{"formula": "polar Pca2₁ ZrO2 containing Yb on 12.5% of cation sites together with compensating O-site vacancies on 3.12% of O sites", "case": "stress-free, one quasi-random Zr28Yb4O62 cell, single domain, axis 1 the long one and 3 along the polarization as counted from fluorite", "xc": "DFT (r2SCAN)", "remark": "not checked against measurements; functionals disagree widely", "thin-film piezoelectric coefficient d33,f along c, substrate-clamped [pm/V]": -0.81}
{"formula": "wurtzite-structure ZnO with 16.7% of its cation sites occupied by Mg", "case": "(0001) film at -3% biaxial strain, one quasi-random Zn40Mg8O48 cell, single domain", "xc": "r²SCAN+rVV10", "remark": "this method missed its lab check", "clamped-film piezoelectric coefficient d33,f along the film normal [pm/V]": 3.62}